Within r2SCAN, CaMg2Zn [P4/nmm] is found to have a plasma frequency of 5.20 eV, a square root of the mean-square Fermi velocity of 7.15 ×10⁵ m/s, a ρ0 × λ of 14.1 ×10⁻¹⁶ Ω m², a lowest free-carrier plasma energy of 4.02 eV, a Drude plasma energy (maximum over directions) of 5.69 eV and a resistivity scaling figure of merit ρλ for the best axis of 12.6 ×10⁻¹⁶ Ω m².
Sc5Mg2Pd2In [#127] was studied in r2SCAN, where its plasma frequency equals 2.60 eV, its square root of the mean-square Fermi velocity equals 2.85 ×10⁵ m/s, its ρ0 × λ equals 23.4 ×10⁻¹⁶ Ω m², its lowest free-carrier plasma energy equals 1.92 eV, its Drude plasma energy (maximum over directions) equals 3.59 eV and its resistivity scaling figure of merit ρλ for the best axis equals 15.1 ×10⁻¹⁶ Ω m².
MgNi3Sn3 [#148] was studied in r2SCAN, where its plasma frequency equals 4.40 eV, its square root of the mean-square Fermi velocity equals 6.33 ×10⁵ m/s, its ρ0 × λ equals 17.0 ×10⁻¹⁶ Ω m², its lowest free-carrier plasma energy equals 4.30 eV, its Drude plasma energy (maximum over directions) equals 4.58 eV and its resistivity scaling figure of merit ρλ for the best axis equals 14.3 ×10⁻¹⁶ Ω m².
Within r2SCAN, ordered BaMg0.25Zn0.75 [#123] is found to have a plasma frequency of 4.07 eV, a square root of the mean-square Fermi velocity of 5.67 ×10⁵ m/s, a ρ0 × λ of 17.4 ×10⁻¹⁶ Ω m², a lowest free-carrier plasma energy of 3.95 eV, a Drude plasma energy (maximum over directions) of 4.13 eV and a resistivity scaling figure of merit ρλ for the best axis of 16.9 ×10⁻¹⁶ Ω m².
Within r2SCAN+U+rVV10, K2CoBr2Cl4 [C2/m] is found to have a plasma frequency of 1.27 eV, a square root of the mean-square Fermi velocity of 2.29 ×10⁵ m/s, a ρ0 × λ of 77.2 ×10⁻¹⁶ Ω m², a lowest free-carrier plasma energy of 1.07 eV, a Drude plasma energy (maximum over directions) of 1.59 eV and a resistivity scaling figure of merit ρλ for the best axis of 52.2 ×10⁻¹⁶ Ω m².
SrAu2Ga5 [Immm] was studied in r2SCAN, where its plasma frequency equals 5.17 eV, its square root of the mean-square Fermi velocity equals 8.25 ×10⁵ m/s, its ρ0 × λ equals 15.6 ×10⁻¹⁶ Ω m², its lowest free-carrier plasma energy equals 4.58 eV, its Drude plasma energy (maximum over directions) equals 5.81 eV and its resistivity scaling figure of merit ρλ for the best axis equals 12.4 ×10⁻¹⁶ Ω m².
Within r2SCAN+rVV10, PdGeTe4 [Cmc21] is found to have a plasma frequency of 1.51 eV, a square root of the mean-square Fermi velocity of 2.68 ×10⁵ m/s, a ρ0 × λ of 67.6 ×10⁻¹⁶ Ω m², a lowest free-carrier plasma energy of 1.33 eV, a Drude plasma energy (maximum over directions) of 1.78 eV and a resistivity scaling figure of merit ρλ for the best axis of 55.8 ×10⁻¹⁶ Ω m².
Sc4NiPd2Ag [#166] was studied in r2SCAN, where its plasma frequency equals 5.24 eV, its square root of the mean-square Fermi velocity equals 5.30 ×10⁵ m/s, its ρ0 × λ equals 10.0 ×10⁻¹⁶ Ω m², its lowest free-carrier plasma energy equals 5.07 eV, its Drude plasma energy (maximum over directions) equals 5.32 eV and its resistivity scaling figure of merit ρλ for the best axis equals 9.71 ×10⁻¹⁶ Ω m².
Nb12P7 [#174] was studied in r2SCAN, where its plasma frequency equals 1.44 eV, its square root of the mean-square Fermi velocity equals 1.95 ×10⁵ m/s, its ρ0 × λ equals 49.6 ×10⁻¹⁶ Ω m², its lowest free-carrier plasma energy equals 1.25 eV, its Drude plasma energy (maximum over directions) equals 1.77 eV and its resistivity scaling figure of merit ρλ for the best axis equals 35.3 ×10⁻¹⁶ Ω m².
Within r2SCAN, Mg4IrPtSn2 [#187] is found to have a plasma frequency of 4.53 eV, a square root of the mean-square Fermi velocity of 9.77 ×10⁵ m/s, a ρ0 × λ of 24.3 ×10⁻¹⁶ Ω m², a lowest free-carrier plasma energy of 1.05 eV, a Drude plasma energy (maximum over directions) of 5.49 eV and a resistivity scaling figure of merit ρλ for the best axis of 16.7 ×10⁻¹⁶ Ω m².
Ni2In-type YbH2 was studied in r2SCAN, where its plasma frequency equals 1.67 eV, its square root of the mean-square Fermi velocity equals 2.94 ×10⁵ m/s, its ρ0 × λ equals 52.3 ×10⁻¹⁶ Ω m², its lowest free-carrier plasma energy equals 1.38 eV, its Drude plasma energy (maximum over directions) equals 1.80 eV and its resistivity scaling figure of merit ρλ for the best axis equals 44.8 ×10⁻¹⁶ Ω m².
Sc6SnGe2Te3 [#12] was studied in r2SCAN, where its plasma frequency equals 1.98 eV, its square root of the mean-square Fermi velocity equals 4.81 ×10⁵ m/s, its ρ0 × λ equals 62.7 ×10⁻¹⁶ Ω m², its lowest free-carrier plasma energy equals 1.84 eV, its Drude plasma energy (maximum over directions) equals 2.17 eV and its resistivity scaling figure of merit ρλ for the best axis equals 53.9 ×10⁻¹⁶ Ω m².
CaLa4Bi5 [#71] was studied in r2SCAN+rVV10, where its plasma frequency equals 2.20 eV, its square root of the mean-square Fermi velocity equals 3.81 ×10⁵ m/s, its ρ0 × λ equals 42.5 ×10⁻¹⁶ Ω m², its lowest free-carrier plasma energy equals 1.87 eV, its Drude plasma energy (maximum over directions) equals 2.36 eV and its resistivity scaling figure of merit ρλ for the best axis equals 37.1 ×10⁻¹⁶ Ω m².
Within r2SCAN, Ca6PtAu [#38] is found to have a plasma frequency of 3.12 eV, a square root of the mean-square Fermi velocity of 4.10 ×10⁵ m/s, a ρ0 × λ of 22.4 ×10⁻¹⁶ Ω m², a lowest free-carrier plasma energy of 2.87 eV, a Drude plasma energy (maximum over directions) of 3.55 eV and a resistivity scaling figure of merit ρλ for the best axis of 17.9 ×10⁻¹⁶ Ω m².
Within r2SCAN, Mg4Cu3Ag [P4/mmm] is found to have a plasma frequency of 8.17 eV, a square root of the mean-square Fermi velocity of 12.1 ×10⁵ m/s, a ρ0 × λ of 9.15 ×10⁻¹⁶ Ω m², a lowest free-carrier plasma energy of 7.96 eV, a Drude plasma energy (maximum over directions) of 8.28 eV and a resistivity scaling figure of merit ρλ for the best axis of 8.88 ×10⁻¹⁶ Ω m².
Within r2SCAN, SrIr2 [#194] is found to have a plasma frequency of 4.05 eV, a square root of the mean-square Fermi velocity of 4.03 ×10⁵ m/s, a ρ0 × λ of 12.9 ×10⁻¹⁶ Ω m², a lowest free-carrier plasma energy of 3.98 eV, a Drude plasma energy (maximum over directions) of 4.19 eV and a resistivity scaling figure of merit ρλ for the best axis of 12.4 ×10⁻¹⁶ Ω m².
Within r2SCAN, AgCuSe4 [P2/c] is found to have a plasma frequency of 0.81 eV, a square root of the mean-square Fermi velocity of 2.35 ×10⁵ m/s, a ρ0 × λ of 193 ×10⁻¹⁶ Ω m², a lowest free-carrier plasma energy of 0.62 eV, a Drude plasma energy (maximum over directions) of 0.94 eV and a resistivity scaling figure of merit ρλ for the best axis of 146 ×10⁻¹⁶ Ω m².
Within r2SCAN, MnFe2AuN [#123] is found to have a plasma frequency of 3.13 eV, a square root of the mean-square Fermi velocity of 3.87 ×10⁵ m/s, a ρ0 × λ of 23.8 ×10⁻¹⁶ Ω m², a lowest free-carrier plasma energy of 3.07 eV, a Drude plasma energy (maximum over directions) of 3.25 eV and a resistivity scaling figure of merit ρλ for the best axis of 23.4 ×10⁻¹⁶ Ω m².
Within r2SCAN, Cr5Rh6Sb [C2/m] is found to have a plasma frequency of 2.52 eV, a square root of the mean-square Fermi velocity of 2.18 ×10⁵ m/s, a ρ0 × λ of 18.8 ×10⁻¹⁶ Ω m², a lowest free-carrier plasma energy of 2.24 eV, a Drude plasma energy (maximum over directions) of 2.84 eV and a resistivity scaling figure of merit ρλ for the best axis of 15.3 ×10⁻¹⁶ Ω m².
Hf2ZrNi3PdAs4 [#6] was studied in r2SCAN, where its plasma frequency equals 0.98 eV, its square root of the mean-square Fermi velocity equals 2.17 ×10⁵ m/s, its ρ0 × λ equals 118 ×10⁻¹⁶ Ω m², its lowest free-carrier plasma energy equals 0.70 eV, its Drude plasma energy (maximum over directions) equals 1.17 eV and its resistivity scaling figure of merit ρλ for the best axis equals 78.3 ×10⁻¹⁶ Ω m².
LiIrGe [#129] was studied in r2SCAN, where its plasma frequency equals 3.24 eV, its square root of the mean-square Fermi velocity equals 5.76 ×10⁵ m/s, its ρ0 × λ equals 28.9 ×10⁻¹⁶ Ω m², its lowest free-carrier plasma energy equals 1.76 eV, its Drude plasma energy (maximum over directions) equals 3.77 eV and its resistivity scaling figure of merit ρλ for the best axis equals 22.0 ×10⁻¹⁶ Ω m².
Ba2PdCu3Sn4 [P-4m2] was studied in r2SCAN, where its plasma frequency equals 4.49 eV, its square root of the mean-square Fermi velocity equals 6.34 ×10⁵ m/s, its ρ0 × λ equals 16.3 ×10⁻¹⁶ Ω m², its lowest free-carrier plasma energy equals 2.56 eV, its Drude plasma energy (maximum over directions) equals 5.20 eV and its resistivity scaling figure of merit ρλ for the best axis equals 12.4 ×10⁻¹⁶ Ω m².
Within r2SCAN, Ca3NpPu2N6 [#12] is found to have a plasma frequency of 0.31 eV, a square root of the mean-square Fermi velocity of 0.97 ×10⁵ m/s, a ρ0 × λ of 532 ×10⁻¹⁶ Ω m², a lowest free-carrier plasma energy of 0.22 eV, a Drude plasma energy (maximum over directions) of 0.43 eV and a resistivity scaling figure of merit ρλ for the best axis of 289 ×10⁻¹⁶ Ω m².
Sc4PdCu2In [R-3m] was studied in r2SCAN, where its plasma frequency equals 4.37 eV, its square root of the mean-square Fermi velocity equals 4.31 ×10⁵ m/s, its ρ0 × λ equals 11.6 ×10⁻¹⁶ Ω m², its lowest free-carrier plasma energy equals 4.06 eV, its Drude plasma energy (maximum over directions) equals 4.52 eV and its resistivity scaling figure of merit ρλ for the best axis equals 10.9 ×10⁻¹⁶ Ω m².
Within r2SCAN, CaBi2TeO8 [#65] is found to have a plasma frequency of 2.02 eV, a square root of the mean-square Fermi velocity of 4.13 ×10⁵ m/s, a ρ0 × λ of 51.1 ×10⁻¹⁶ Ω m², a lowest free-carrier plasma energy of 0.90 eV, a Drude plasma energy (maximum over directions) of 2.57 eV and a resistivity scaling figure of merit ρλ for the best axis of 31.5 ×10⁻¹⁶ Ω m².
Within r2SCAN, Ni3S8 [#148] is found to have a plasma frequency of 2.65 eV, a square root of the mean-square Fermi velocity of 3.57 ×10⁵ m/s, a ρ0 × λ of 28.0 ×10⁻¹⁶ Ω m², a lowest free-carrier plasma energy of 2.63 eV, a Drude plasma energy (maximum over directions) of 2.66 eV and a resistivity scaling figure of merit ρλ for the best axis of 27.9 ×10⁻¹⁶ Ω m².
Zn2MnAl3S8 [#166] was studied in r2SCAN, where its plasma frequency equals 1.19 eV, its square root of the mean-square Fermi velocity equals 2.48 ×10⁵ m/s, its ρ0 × λ equals 96.7 ×10⁻¹⁶ Ω m², its lowest free-carrier plasma energy equals 1.05 eV, its Drude plasma energy (maximum over directions) equals 1.42 eV and its resistivity scaling figure of merit ρλ for the best axis equals 68.4 ×10⁻¹⁶ Ω m².
Within r2SCAN, ZrPtAl [#190] is found to have a plasma frequency of 2.09 eV, a square root of the mean-square Fermi velocity of 2.04 ×10⁵ m/s, a ρ0 × λ of 27.1 ×10⁻¹⁶ Ω m², a lowest free-carrier plasma energy of 1.20 eV, a Drude plasma energy (maximum over directions) of 3.20 eV and a resistivity scaling figure of merit ρλ for the best axis of 12.9 ×10⁻¹⁶ Ω m².
Hf2TcRu [Fm-3m] was studied in r2SCAN, where its plasma frequency equals 6.22 eV, its square root of the mean-square Fermi velocity equals 7.21 ×10⁵ m/s and its ρ0 × λ equals 9.96 ×10⁻¹⁶ Ω m².
BaAuInSn2 [#44] was studied in r2SCAN, where its plasma frequency equals 4.05 eV, its square root of the mean-square Fermi velocity equals 7.56 ×10⁵ m/s, its ρ0 × λ equals 24.1 ×10⁻¹⁶ Ω m², its lowest free-carrier plasma energy equals 3.40 eV, its Drude plasma energy (maximum over directions) equals 4.86 eV and its resistivity scaling figure of merit ρλ for the best axis equals 17.7 ×10⁻¹⁶ Ω m².
Within r2SCAN, K [Fm-3m] is found to have a plasma frequency of 4.25 eV, a square root of the mean-square Fermi velocity of 8.47 ×10⁵ m/s and a ρ0 × λ of 23.0 ×10⁻¹⁶ Ω m². When K (bcc, Im-3m) is measured, the plasma energy is 3.72 eV (optical).
Within r2SCAN, Ba4Pd3 [#166] is found to have a plasma frequency of 2.50 eV, a square root of the mean-square Fermi velocity of 4.48 ×10⁵ m/s, a ρ0 × λ of 36.0 ×10⁻¹⁶ Ω m², a lowest free-carrier plasma energy of 2.30 eV, a Drude plasma energy (maximum over directions) of 2.60 eV and a resistivity scaling figure of merit ρλ for the best axis of 34.1 ×10⁻¹⁶ Ω m².